{"formula": "triclinic Cr5O8", "sg": "P-1, no. 2", "xc": "r²SCAN+U", "density [g/cm³]": 5.06, "energy above competing phases [meV/atom]": 28, "states at Fermi level [per eV per atom]": 0.06}